Calculated properties

## high quartz (SiO<sub>2</sub>), -0.8% isotropic strain within the (11-20) plane
non-SCC DFTB (tight binding) results
energy relative to the unstrained cell: 1.123 meV/atom
mean in-plane stress, positive in tension: -1.728 GPa

## InAl<sub>5</sub>N<sub>6</sub> (No. 157), +3% biaxial strain parallel to (0001), zero out-of-plane strain
PET-OMAD-S (machine-learned potential) results
energy relative to the unstrained cell: 27.19 meV/atom
mean in-plane stress, positive in tension: 12.10 GPa

## CaCu5-type Co<sub>5</sub>La, +1.2% isotropic strain within the (11-20) plane
PET-OMat-S (machine-learned potential) results
energy relative to the unstrained cell: 0.453 meV/atom
mean in-plane stress, positive in tension: 0.490 GPa

## AlIn<sub>3</sub>Sb<sub>4</sub> (No. 25), +0.75% isotropic strain within the (100) plane
DFT (PBEsol) results
energy relative to the unstrained cell: 0.691 meV/atom
mean in-plane stress, positive in tension: 0.611 GPa

## Hf<sub>2</sub>Cu<sub>2</sub>RbCsN<sub>4</sub> (No. 121), +0.5% isotropic strain within the (001) plane
optB88-vdW results
energy relative to the unstrained cell: 0.647 meV/atom
mean in-plane stress, positive in tension: 1.059 GPa

## Co<sub>9</sub>WTaTi (No. 156), +2.4% uniaxial deformation along [0001]
EAM (force field) results
energy relative to the unstrained cell: 5.812 meV/atom
uniaxial stress, positive in tension: 6.236 GPa

## rutile GeO2 (P42/mnm), +0.8% uniaxial strain along [100]
SevenNet-l3i5 (machine-learned potential) results
energy relative to the unstrained cell: 0.338 meV/atom
uniaxial stress, positive in tension: 1.387 GPa

## α-GaN, +4.5% biaxial strain parallel to (0001), zero out-of-plane strain
DFT (PBE) results
energy relative to the unstrained cell: 56.93 meV/atom
mean in-plane stress, positive in tension: 15.62 GPa

## CuAg<sub>2</sub>Co (No. 160), under uniaxial strain of -3% in the [0001] direction, other dimensions fixed
PET-OMat-S (machine-learned potential) results
energy relative to the unstrained cell: 8.095 meV/atom
uniaxial stress, positive in tension: -6.120 GPa

## hexagonal InN, shear strain of +3.6% between the [0001] and [1-100] directions
DFT (PBEsol) results
energy relative to the unstrained cell: 2.960 meV/atom
shear stress: 1.713 GPa

## NiFeMn<sub>2</sub> (No. 123), -2.25% isotropic strain within the (100) plane
MACE-MPA-0 (machine-learned potential) results
energy relative to the unstrained cell: 3.063 meV/atom
mean in-plane stress, positive in tension: -1.592 GPa

## Al<sub>4</sub>As<sub>3</sub>Sb (No. 160), +2% isotropic strain within the (0001) plane
PBE+D3(BJ) results
energy relative to the unstrained cell: 8.497 meV/atom
mean in-plane stress, positive in tension: 2.728 GPa

## MoNi3 (Pmmn), +2.25% shear strain between [010] and [001]
MACE-MPA-0 (machine-learned potential) results
energy relative to the unstrained cell: 2.019 meV/atom
shear stress: 2.398 GPa

## t-ZrO<sub>2</sub>, -2.4% isotropic strain within the (001) plane
CHGNet 0.3.0 (machine-learned potential) results
energy relative to the unstrained cell: 17.70 meV/atom
mean in-plane stress, positive in tension: -10.48 GPa

## GaIn<sub>2</sub>P<sub>3</sub> (No. 44), shear strain of +6.75% between the [010] and [001] directions
MACE-MPA-0 (machine-learned potential) results
energy relative to the unstrained cell: 15.45 meV/atom
shear stress: 2.965 GPa

## ZrS<sub>2</sub>, nanosheet, uniaxially strained by +2% along a shortest lattice vector
DFT (r2SCAN) results
energy relative to the unstrained cell: 3.615 meV/atom
uniaxial stress, positive in tension: 1.495 N/m

## GaIn<sub>3</sub>Se<sub>3</sub>S (No. 156), +2% isotropic strain within the (0001) plane
rVV10 results
energy relative to the unstrained cell: 5.175 meV/atom
mean in-plane stress, positive in tension: 1.411 GPa

## YbMg2Sb2 (P-3m1, #164), -1.5% (0001) biaxial strain
DFT (PBEsol) results
remark: 4f levels left out
energy relative to the unstrained cell: 4.048 meV/atom
mean in-plane stress, positive in tension: -1.601 GPa

## PtSnS<sub>3</sub>Se (No. 156), +1.6% isotropic strain within the (0001) plane
optB88-vdW results
energy relative to the unstrained cell: 5.799 meV/atom
mean in-plane stress, positive in tension: 2.553 GPa

## Zn<sub>2</sub>SrGe<sub>2</sub> (No. 139), -2% isotropic strain within the (001) plane
SevenNet-0 (machine-learned potential) results
energy relative to the unstrained cell: 2.803 meV/atom
mean in-plane stress, positive in tension: -1.074 GPa

## CdZnSSe (P3m1), +0.5% biaxial strain in the (0001) plane
DFT (PBEsol) results
energy relative to the unstrained cell: 0.374 meV/atom
mean in-plane stress, positive in tension: 0.499 GPa

## MoWO<sub>6</sub> (No. 99), +2% biaxial strain parallel to (001), zero out-of-plane strain
DFT-LDA results
energy relative to the unstrained cell: 18.22 meV/atom
mean in-plane stress, positive in tension: 10.27 GPa

## Al3As2Sb (P3m1), +1.5% biaxial strain in the (10-10) plane, other dimensions held
PET-OMat-S (machine-learned potential) results
energy relative to the unstrained cell: 5.135 meV/atom
mean in-plane stress, positive in tension: 2.058 GPa

## W3MoGe3Si5 (P4mm), +1.2% biaxial strain in the (001) plane
PET-OMAD-S (machine-learned potential) results
energy relative to the unstrained cell: 5.367 meV/atom
mean in-plane stress, positive in tension: 5.045 GPa